## tetragonal ordered Hf₀.₂Zr₀.₈Zn (P4/mmm, No. 123), uniaxial [100] strain of +1.6%
PET-OMat-S (machine-learned potential) results
energy relative to the unstrained cell: 0.670 meV/atom
uniaxial stress, positive in tension: 0.714 GPa

## triclinic BaAg₂SnSe₃Te (P1, No. 1), -2% biaxial strain parallel to (001)
r²SCAN results
volume: 29.4 Å³ per atom